Computed values

Si-Si cleavage step of SiGe etching by aqueous HF (modeled with the SiH$_{2}$(OH)-Si(SiH$_{3}$)(GeH$_{3}$)$_{2}$ cluster), associative pathway, 3 additional explicit waters, etchant concentration 1 mol/L / ωB97M-V/C-PCM//B3LYP-D4 (remark: this method missed its lab check; the change with temperature is unreliable) / lg(k/s⁻¹) per bond from Eyring theory at 80 °C and c(etchant) = 1 mol/L: 1.2
the reaction Ti(CH3)(NH)Cl3* → Ti(NH)Cl3* + CH3* on N/Ti-terminated TiN(100) / r²SCAN+rVV10//rev-vdW-DF2 (remark: this method puts whole depositions too far uphill) / reaction energy relative to isolated adsorbed species, without coadsorbate interactions: -0.53 eV
an extra N atom in amorphous Ta4N5, in one cell, at the highest saddle of the easiest endless path, with nearby atoms N 1.47, Ta 2.04, Ta 2.20, Ta 2.32, Ta 2.49 Å away, without zero-point energy / RPBE on rescaled r²SCAN geometries (remark: not checked against measurements; exchange with the host's own atoms wasn't searched, and may be easier; for H in metallic glasses such barriers are mostly above the measured ones; a learned potential made the glass) / activation energy for permeation per atom relative to N$_{2}$ gas: 2.47 eV / diffusion energy barrier: 3.67 eV
lone Rh ad-atom on Ir(110) / transition-state theory on RPBE with PBEsol's prefactor (remark: the same calculation in r2SCAN+rVV10 missed its lab check on barriers) / k$_{hop}$,2 per path, second-easiest direction (T = 25 °C): 4.2e-10 s⁻¹ / k$_{hop}$,2 per path, second-easiest direction (T = 100 °C): 8.7e-06 s⁻¹ / k$_{hop}$,2 per path, second-easiest direction (T = 250 °C): 0.73 s⁻¹ / k$_{hop}$,2 per path, second-easiest direction (T = 400 °C): 390 s⁻¹
polar orthorhombic HfO$_{2}$ (Pca2$_{1}$, No. 29), interstitial Ru (Ru$_\text{i}$) diffusion, path: the lowest for long-range travel along one line, charge +2 / PBEsol (remark: a rival form or path lies close; not checked against measurements) / ΔV$_{m}$ (> 0 if the migration barrier rises under compression): -1.5 Å3 / rate of change of the diffusion barrier with equibiaxial tensile strain in the (001) plane: 70 meV/% / strain derivative of the migration barrier for uniaxial stress along [100] (tensile strain positive): 65 meV/%
TiO$_{2}$ (anatase, 12 f.u.) with 2 of the Ti sites occupied by Er and 1 of the O sites vacant, most stable configuration found, cell and ions fully relaxed, P1 symmetry, ideal anatase axes (a ≤ b), single-domain response at fixed strain, T = 0 K / PBEsol (remark: the same calculation in r2SCAN+rVV10 missed its lab check; the cell is polar, so this may be a frozen ferroelectric's response) / a-axis relative permittivity between −1 and +1 MV/cm: 59.5 / dielectric polarisation induced along a by a 1 MV cm⁻¹ field in the lower-permittivity sense: 3.96 μC/cm² / stored energy density at 1 MV/cm along a (stiffer field polarity): 1.89 J/cm³ / induced polarization along the a axis at 1 MV/cm for the softer field polarity: 6.40 μC/cm² / energy-storage density W at E = 1 MV/cm (E ∥ a, softer sense): 3.31 J/cm³
gas-phase dissociative ionization e⁻ + InMe2Br → InMeBr⁺ + CH3 + 2 e⁻ / B2GP-PLYP-D3(BJ)//ωB97X-D3(BJ) (remark: not checked against measurements) / thermochemical threshold E$_{th}$(0 K): 9.37 eV
amorphous InGaZnO$_{4}$ quenched at 270 K/ps, H atom (of a hydroxyl; nearest O at 0.972 and 2.20 Å; its O has Zn at 1.95 Å (which has 4 O), Zn at 2.11 Å (5 O), In at 2.35 Å (5 O)) at interstitial H (charge -1; as a hydroxyl; nearest metals Zn at 2.4 Å, Zn at 2.5 Å, In at 2.7 Å, In at 2.8 Å and Ga at 3.2 Å) / LAK on r²SCAN geometries (remark: such values missed their lab check, which had only other elements; a learned potential made the glass; metals trap two of the electrons, and in HSE06 such forms are almost never as stable as charge +1) / quadrupolar coupling C_Q(²H): 0.279 MHz / quadrupolar asymmetry: 0.02